Computed values

Compound & Space group & Theory & Result \\
\hline
Ba4GeP & P4/mmm & DFT (r2SCAN) & mean on site force constant (Ba) 38 N/m; mean on site force constant (Ge) 48 N/m; mean on site force constant (P) 50 N/m \\
orthorhombic O3VY & - & r²SCAN+U & mean on site force constant (Y) 216 N/m; mean on site force constant (V) 332 N/m; mean on site force constant (O) 195 N/m \\
NY5 & R-3m, rhombohedral & DFT (r2SCAN) & mean on site force constant (Y) 91 N/m; mean on site force constant (N) 100 N/m \\
Ag6AsS6Sb & R3, rhombohedral & DFT (r2SCAN) & mean on site force constant (Ag) 56 N/m; mean on site force constant (Sb) 149 N/m; mean on site force constant (As) 164 N/m; mean on site force constant (S) 119 N/m \\